Crystal, Symmetry, Case, Method, Result
MgRuCoGe, F-43m, -, r2SCAN, a 5.914 angstrom
GeNi₃PdSi, P3m1, -, r2SCAN, a 3.952 angstrom; lattice parameter c 5.325 angstrom
ordered Zr₀.₇₅Ti₀.₂₅N, Cmmm, -, r2SCAN, a 6.370 angstrom; length of lattice vector b 9.013 angstrom; lattice parameter c 3.194 angstrom
CdI₂, -, "S substitutional on I (S(I)) in a sheet, 1/24 substitution", r2SCAN, a 4.278 angstrom; separation of the outermost nuclei along the surface normal 3.573 angstrom; mean dopant-site bond length (CN = 3) 2.623 angstrom; areal strain based on area per atom -0.433 %
beta-O₇Si₂Y₂, C2/m, "Cd substitutional on Si (Cd(Si)), 1/6 substitution", HSE06, a 6.937 angstrom; length of lattice vector b 9.132 angstrom; lattice parameter c 4.806 angstrom; mean dopant-site bond length (CN = 4) 2.108 angstrom; relative change in volume per atom 3.844 %
L10 VIr, P4/mmm, "Fe substituting for Ir, 1 in 16", r2SCAN, a 2.736 angstrom; lattice parameter c 3.613 angstrom; mean dopant-site bond length (CN = 12) 2.615 angstrom; relative change in volume per atom -0.834 %
AuSnZr₆, Pm3̄, -, r2SCAN, a 5.563 angstrom
SrCa4S5, C2/m, -, r2SCAN, a 13.53 angstrom; length of lattice vector b 4.077 angstrom; lattice parameter c 9.996 angstrom
4H-CSi, -, "Pb substitutional on Si (Pb(Si)) (site 1 of 2), 1/36 substitution", r2SCAN, a 3.095 angstrom; lattice parameter c 10.14 angstrom; mean dopant-site bond length (CN = 4) 2.148 angstrom; relative change in volume per atom 1.726 %
Ti3Al, P63/mmc, "Re substituting for Al, 1 in 6", r2SCAN, a 5.739 angstrom; lattice parameter c 4.634 angstrom; mean dopant-site bond length (CN = 12) 2.824 angstrom; relative change in volume per atom -0.242 %
Al₄As₃In₂Sb₃, Cm, "Ga substitutional on Al (Ga(Al)) (site 1 of 4), x_Ga = 4.17%", HSE06, a 22.27 angstrom; length of lattice vector b 4.281 angstrom; lattice parameter c 7.417 angstrom; mean dopant-site bond length (CN = 4) 2.576 angstrom; relative change in volume per atom -0.025 %
KLaFe2O6, P4/mmm, "Co substituting for Fe, 1 in 8", r2SCAN, a 3.831 angstrom; lattice parameter c 7.647 angstrom; mean dopant-site bond length (CN = 6) 1.939 angstrom; relative change in volume per atom -0.747 %
W2S3Se, P1, "Cl substituting for S (site 2 of 3), 1 in 18", r²SCAN+D3(BJ), a 5.535 angstrom; length of lattice vector b 6.389 angstrom; lattice parameter c 6.577 angstrom; mean dopant-site bond length (CN = 3) 2.512 angstrom; relative change in volume per atom -0.166 %
ordered Cd₀.₂Hg₀.₆Zn₀.₂S, Cm, -, r2SCAN, a 7.090 angstrom; length of lattice vector b 4.094 angstrom; lattice parameter c 17.08 angstrom
AlAu₂Ca, P6₃/mmc, "Hf substitutional on Ca (Hf(Ca)), 1/8 substitution", r2SCAN, a 4.456 angstrom; lattice parameter c 9.404 angstrom; mean dopant-site bond length (CN = 8) 2.944 angstrom; relative change in volume per atom -2.756 %
ordered Sr₀.₅Ca₀.₅TiO₃, I4̄2m, -, r2SCAN, a 5.442 angstrom; lattice parameter c 7.842 angstrom